Computed values

Compound & Space group & System & Functional & Result \\
\hline
IrCo$_3$Ti$_4$P$_4$ & P$\bar{4}$3m & - & evGW0@r2SCAN & calculated smallest direct gap 1.566 eV; median energy of the optical transitions 4.098 eV \\
MgSrSi & Pnma & +2% uniaxial strain along [100] & revM11 & calculated smallest direct gap 4.382 eV \\
ordered In$_{0.8}$Ga$_{0.2}$P$_{0.8}$As$_{0.2}$ & R3m & on the lattice of In4GaP4Sb & HSE & calculated smallest direct gap 0.675 eV \\
Ba4AgAuO6 & Cmcm & at 5 GPa & r²SCAN & calculated smallest direct gap 2.172 eV \\
GaYN$_2$ & P$\bar{3}$m1 & - & HSE & calculated smallest direct gap 1.672 eV; hole mass (harmonic mean over directions) 0.484 m_e; median energy of the optical transitions 6.247 eV \\
Tl2PdF3Br & Amm2 & - & B1WC & calculated smallest direct gap 2.671 eV \\
AuCsO & I4/mmm & - & CAM-B3LYP & calculated smallest direct gap 5.331 eV; shear modulus (Hill average) 9.30 GPa; Young's modulus (Hill average) 24.81 GPa; elastic constant C11 43.05 GPa; elastic constant C12 16.88 GPa; elastic constant C13 15.70 GPa \\
ordered Sn$_{0.25}$Ge$_{0.75}$Te & R$\bar{3}$m & - & HSE & calculated smallest direct gap 0.251 eV \\